First-principles data

LuTc/a-SiO2 gate stack; DFT (r2SCAN) (remark: a learned potential made the glass; the effective work function missed its lab check); rigid work of separation: 2.641 J m-2
Cr3Mo/a-SiO2 gate stack; DFT (r2SCAN) (remark: a learned potential made the glass); rigid work of separation: 1.409 J m-2
PdTi/a-SiO2 gate stack; DFT (r2SCAN) (remark: a learned potential made the glass); rigid work of separation: 1.627 J m-2
CuTi on amorphous SiO2; DFT (r2SCAN) (remark: a learned potential made the glass); rigid work of separation: 1.553 J m-2
W3Tc on amorphous SiO2; DFT (r2SCAN) (remark: a learned potential made the glass); rigid work of separation: 1.623 J m-2
TiW/a-SiO2 gate stack; DFT (r2SCAN) (remark: a learned potential made the glass); rigid work of separation: 2.929 J m-2
Ti3Hf/a-SiO2 gate stack; DFT (r2SCAN) (remark: a learned potential made the glass; the effective work function missed its lab check); rigid work of separation: 3.045 J m-2
Ta/a-SiO2 gate stack; DFT (r2SCAN) (remark: a learned potential made the glass); rigid work of separation: 2.763 J m-2